1. OH-terminated amorphous Al2O3 (7.2 OH nm⁻²), MoO2Cl2 adsorbed on a full inhibitor layer of bis(dimethylamino)dimethylsilane (bound by SiMe2(NMe2)2 + H* → SiC4H12N* + C2H7N; 1.8 per nm²), less one molecule per cell,, 1.11 nm² surface unit cell: r2SCAN+rVV10 (remark: one patch of a glass that a learned potential made; the slab has a lower form) d(Cl_ads–H_surf), shortest 2.38 Å, d(O_ads–H_surf), shortest 2.00 Å, d(Mo_ads–O_surf), shortest 2.15 Å, Mo height of the precursor above the pristine layer's top heavy atom -0.3 Å, net Bader charge of the adsorbed molecule -0.15 e
2. OH-terminated amorphous HfO2 (6.7 OH nm⁻²), trichloro(cyclopentadienyl)hafnium adsorbed on a full inhibitor layer of bis(dimethylamino)dimethylsilane (bound by SiMe2(NMe2)2 + H* → SiC4H12N* + C2H7N; 1.7 per nm²), less one molecule per cell,, 1.19 nm² surface unit cell: r2SCAN+rVV10 (remark: one patch of a glass that a learned potential made) d(Cl_ads–H_surf), shortest 2.10 Å, d(Cl_ads–Hf_surf), shortest 3.04 Å, d(Hf_ads–O_surf), shortest 2.02 Å, Hf height of the precursor above the pristine layer's top heavy atom -3.0 Å, net Bader charge of the adsorbed molecule -0.15 e
3. OH-terminated amorphous SiO2 (4.1 OH nm⁻²), Si2Cl6 adsorbed, 1.45 nm² surface unit cell: r2SCAN+rVV10 (remark: one patch of a glass that a learned potential made; the slab has a lower form) d(Cl_ads–H_surf), shortest 2.35 Å
4. a-Si3N4 with 4.3 NH2/nm² and 4.3 NH/nm², MoCl5 adsorbed on a full inhibitor layer of butylamine (bound by BuNH2 → C4H11N*; 1.7 per nm²), less one molecule per cell,, 1.16 nm² surface unit cell: r2SCAN+rVV10 (remark: a better pose may have been missed; one patch of a glass that a learned potential made; the slab has a lower form) d(Cl_ads–H_surf), shortest 2.53 Å, shortest chlorine–hydrogen distance, from the molecule to an inhibitor 2.33 Å, d(Mo_ads–N_surf), shortest 2.26 Å, Mo height of the precursor above the pristine layer's top heavy atom -0.4 Å, net Bader charge of the adsorbed molecule -0.46 e
5. OH-terminated amorphous Ta2O5 (4.7 OH nm⁻²), MoCl5 adsorbed on a full inhibitor layer of acetylacetone (enol) (bound by Hacac + OH* → C5H7O2* + H2O; 3.1 per nm²), less one molecule per cell,, 1.27 nm² surface unit cell: r2SCAN+rVV10 (remark: one patch of a glass that a learned potential made; the slab has a lower form) d(Cl_ads–H_surf), shortest 2.46 Å, d(Mo_ads–O_surf), shortest 2.14 Å, Mo height of the precursor above the pristine layer's top heavy atom -1.8 Å, net Bader charge of the adsorbed molecule -0.18 e